Computed values

At the DFT-r2SCAN level, the (101) facet of tetragonal GeSi$_2$ (I4$_1$/amd) (15.2 Å film, hydrogen-capped) shows an electron affinity (EA) of 3.57 eV. At the PET-OMat-S (machine-learned potential) level, $\mathrm{V_{Cs}}^{×}$ in orthorhombic Cs$_2$Mn$_3$Te$_4$ (Ibam) (36-atom cell, from the pure elements) (remark: not the ground state) shows a formation energy E$_f$ of 1.95 eV. According to MS-PBEl, orthorhombic Ti$_3$Ir$_2$PdZnIn$_2$ (Amm2) has a cell volume per atom of 16.4 Å3/atom. According to DFT-PBEsol, $\mathrm{V_{La}}^{×}$ in rhombohedral La$_6$UO$_{12}$ (R$\bar{3}$) (38-atom cell, from the pure elements) has a formation energy E$_f$ of 13.24 eV. At the SevenNet-l3i5 (machine-learned potential) level, tetragonal Pt$_2$Ni (I4$_1$/amd) shows a formation energy from the elements of -0.06 eV/atom. At the DFT-r2SCAN level, $\mathrm{Ta_{Zr}}$ (3-fold site) in Zr$_3$AlC$_2$ MAX phase (P6$_3$/mmc) (1 in 24) shows a substitutional energy of 0.18 eV. At the DFT-r2SCAN level, $\mathrm{V_{Ni}}^{×}$ in tetragonal Mo$_2$NiAl$_5$ (P4/mmm) (32-atom cell) shows a density of states within about 0.4 eV of the Fermi energy of 0.438 states/eV per atom, a spin polarization around the Fermi energy of -41.60 %, a total spin magnetic moment of the cell of 2.423 μ_B and a highest spin moment of any atom of 0.653 μ_B. At the DFT-HSE06 level, the (10-10) surface of NiAuSn6 (R-3) (9.2 Å film) shows a density of states within about 0.2 eV of the Fermi energy of 0.334 states/eV per atom. At the DD-PBE0 level, a neutral S vacancy (site 2 of 3) in ZrS2 (C2/m) (36-atom cell) (remark: doubtful: the run may have ended in a false, metastable or unconverged electronic or spin state) shows a theoretical largest gap near E$_F$ of 1.297 eV, a total spin magnetic moment of the cell of 0.000 μ_B and a highest spin moment of any atom of 0.196 μ_B. Measurements on undoped ZrS2 (P-3m1) find a band gap of 1.82 eV. At the DFT-r2SCAN level, a neutral Rh vacancy in YRhAl5 (P4/mmm) (56-atom cell, from the pure elements) (remark: doubtful) shows a formation energy E$_f$ of 4.17 eV. According to DFT-PBEsol, triclinic Mn$_2$TiSe$_4$ (P$\bar{1}$) has a net magnetization of 1.03 μ_B/atom. According to r2SCAN+SOC, $\mathrm{V_{Ge}}^{×}$ in tetragonal MgSc$_2$Ge$_2$ (P4/mbm) (30-atom cell) has a density of states within about 0.4 eV of the Fermi energy of 0.386 states/eV per atom. At the DFT-HSE06 level, the (010) facet of rhombohedral NaAgF$_2$ (R$\bar{3}$m) (9.8 Å film) shows a theoretical bandgap of 3.56 eV. According to DFT-HSE06, the (100) facet of tetragonal MnFe$_2$Ni (I4/mmm) (6.9 Å film) has a density of states within about 0.2 eV of the Fermi energy of 0.257 states/eV per atom, a spin polarization around the Fermi energy of -23.60 % and a highest spin moment of any atom of 4.085 μ_B. According to r2SCAN+rVV10, monoclinic HfSn$_2$PtSe$_8$ (Cm) (remark: doubtful: it includes the strain energy of another functional's geometry) has a formation energy from the elements of -0.70 eV/atom. According to DFT-r2SCAN, $\mathrm{Ti_{i}}^{×}$ in hexagonal Ti$_3$InN$_2$ (P6$_3$/mmc) (48-atom cell) has a density of states within about 0.4 eV of the Fermi energy of 0.510 states/eV per atom.